Simulation summary

Task: estimate the DFT (r2SCAN) result for NbTaZnO6 (space group P-31c, No. 163).
Answer: cohesive energy per atom with spin-orbit coupling (SOC) 6.22 eV atom⁻¹

Task: estimate the DFT (r2SCAN) result for HfCa6S8 (space group Fm-3m, No. 225).
Answer: cohesive energy per atom with spin-orbit coupling (SOC) 5.14 eV atom⁻¹

Q: What does DFT (r2SCAN) give for IrAlO4 (space group Cmmm, No. 65)?
A: The cohesive energy per atom with spin-orbit coupling (SOC) is 5.42 eV atom⁻¹.

Task: estimate the r²SCAN+rVV10 result for C6H18Cl2N6Pt (space group P2_1/c, No. 14).
Answer: cohesive energy per atom with spin-orbit coupling (SOC) 4.06 eV atom⁻¹